DFT results

When RbNiF3 (6H, P63/mmc) is measured, the density is 4.74 g/cm³ (powder, X-ray density, X-ray diffraction). Calculations on cubic RbNiF3 with DFT-r2SCAN yield a density ρ of 4.95 g/cc, an energy relative to competing phases of -19 meV per atom and a cohesive energy of the solid of 4.22 eV atom⁻¹.

Calculations on SrOs4B4 [P4_2/n] with DFT-PBE yield a density ρ of 12.61 g/cc, a cohesive energy of the solid of 6.92 eV atom⁻¹ and a DOS at the Fermi level of 0.84 per eV per atom.

Calculations on Th3GeO4 [P-3m1] with DFT-r2SCAN yield a density ρ of 9.60 g/cc, an energy relative to competing phases of 308 meV per atom, a cohesive energy of the solid of 7.20 eV atom⁻¹ and a DOS at the Fermi level of 0.03 per eV per atom.

Experimentally, AcOBr (P4/nmm) has a density of 7.9 g/cm³ (tetragonal, 298 K). Calculations on AcOBr [P4/nmm] with vdW-DF3-opt2 yield a density ρ of 7.81 g/cc and an energy relative to competing phases of -202 meV per atom.

With DFT-r2SCAN, we obtain for GaVF4 [C2/m] a density ρ of 4.16 g/cc, an energy relative to competing phases of 140 meV per atom and a cohesive energy of the solid of 4.53 eV atom⁻¹.

Calculations on CrOBr [Pmmn] with r2SCAN+rVV10 yield a density ρ of 4.73 g/cc, an energy relative to competing phases of 63 meV per atom and a cohesive energy of the solid of 4.49 eV atom⁻¹.

When RbOH (P21/m) is measured, the density is 3.203 g/cm³ (284 K). Calculations on RbOH [Cmc2_1] with DFT-r2SCAN yield a density ρ of 3.61 g/cc, an energy relative to competing phases of -194 meV per atom and a cohesive energy of the solid of 3.38 eV atom⁻¹.

When AgI (phase not stated) is measured, the density is 5.71 g/cm³ (298 K) and the cohesive energy is 2.36 eV per atom. Calculations on AgI [P63/mmc] with r2SCAN+rVV10 yield a density ρ of 6.89 g/cc, an energy relative to competing phases of 23 meV per atom and a cohesive energy of the solid of 2.56 eV atom⁻¹.

With DFT-r2SCAN, we obtain for KBaCu2S4 [Amm2] a density ρ of 3.60 g/cc, an energy relative to competing phases of 102 meV per atom, a cohesive energy of the solid of 3.77 eV atom⁻¹ and a DOS at the Fermi level of 0.35 per eV per atom.

With DFT-r2SCAN, we obtain for Na2GeO2Te [Cmc2_1] a density ρ of 3.91 g/cc and a cohesive energy of the solid of 3.72 eV atom⁻¹.

With r2SCAN+D4, we obtain for Cl2·H2O [P21] a density ρ of 1.79 g/cc and an energy relative to competing phases of 26 meV per atom.

With DFT-r2SCAN, we obtain for BaSrIrH5 [Imm2] a density ρ of 5.76 g/cc, an energy relative to competing phases of 14 meV per atom and a cohesive energy of the solid of 3.50 eV atom⁻¹.